Calculated properties

Calculations on a scandium–tantalum defect pair (Sc$_{\mathrm{Hf}}$–Ta$_{\mathrm{Hf}}$) in monoclinic HfO$_2$ (P2$_1$/c, #14) (charge -1, spin 1/2, about C1 symmetry, nucleus: Sc with 7 O at 2.06 to 2.34 Å, part of the defect, 3.25 Å from the atom with the most spin) with DD-PBE0 on HSE06 geometries yield a Voronoi spin population of the atom of 0.002 electrons.
With PBEsol on HSE06 geometries, we obtain for a silicon–silicon defect pair (Si$_{\mathrm{C}}$–Si$_{\mathrm{C}}$) in 4H-SiC (4H polytype, charge +1, spin 1/2, on the hexagonal site of C and the hexagonal site of C, about Cs symmetry, nucleus: Si with 4 Si at 2.17 to 2.22 Å, part of the defect and with the most spin, mean of 2 alike) a Voronoi spin population of the atom of 0.157 electrons.
With PBEsol on HSE06 geometries, we obtain for a scandium–tantalum defect pair (Sc$_{\mathrm{Hf}}$–Ta$_{\mathrm{Hf}}$) in ordered Hf$_{0.5}$Zr$_{0.5}$O$_2$ (Pc, #7) (polar orthorhombic phase, Hf and Zr in alternate (001) planes, charge -1, spin 1/2, about C1 symmetry, nucleus: Zr with 7 O at 2.04 to 2.26 Å, 3.44 Å from the atom with the most spin) a Voronoi spin population of the atom of 0.026 electrons.